With DFT (r2SCAN), we obtain for orthorhombic LaWO₄Cl (space group Pnma, #62) an electronic permittivity of 4.05, an ionic permittivity of 14.8, a refractive index of 2.01, a birefringence of 0.040, a reflectance below the gap of 0.113 and an electronic polarisability of 13.5 Å³ per formula unit.
With hybrid DFT (HSE06), we obtain for hexagonal La₃AgSnSe₇ (space group P6₃, #173) an electronic permittivity of 7.69, a refractive index of 2.77, a birefringence of 0.003, a reflectance below the gap of 0.221 and an electronic polarisability of 52.5 Å³ per formula unit.